Computed values

Cu4W5O17 (P-1) by hybrid DFT (HSE06) -> calculated direct band gap 2.34 eV, D_calc 7.29 g/cc, E_compound − E_competing phases 69 meV per atom
SrThV2O8 (I-4m2) by hybrid DFT (HSE06) -> calculated direct band gap 4.67 eV, D_calc 5.15 g/cc, E_compound − E_competing phases -44 meV per atom
calcium metatantalate (CaTa2O6) (Pbcn) by hybrid DFT (HSE06) -> calculated direct band gap 6.08 eV, calculated E_gap with SO coupling 6.03 eV, D_calc 7.23 g/cc, E_compound − E_competing phases 20 meV per atom; vs expt.: CaTa2O6 (phase not stated): band gap = 4.0 eV
NdTa3O9 (P21/m) by hybrid DFT (HSE06) (remark: 4f levels left out) -> calculated direct band gap 5.03 eV
ordered Ga0.2Al0.8Sb (Imm2) by HSEsol -> calculated direct band gap 1.76 eV, calculated E_gap with SO coupling 1.32 eV, D_calc 4.55 g/cc, E_compound − E_competing phases 2 meV per atom; vs expt.: Ga0.2Al0.8Sb (alloy, F-43m): band gap = 1.49 eV (300 K, cast ingot, p-type 8.6e17 to 2.8e18 cm-3, optical)
LiLuTeS (R3m) by hybrid DFT (HSE06) -> calculated direct band gap 3.00 eV
BaBi2O4 (C2/m) by hybrid DFT (HSE06) -> calculated direct band gap 3.73 eV
ZnBeS2 (R3m) by DFT (r2SCAN) -> calculated direct band gap 3.87 eV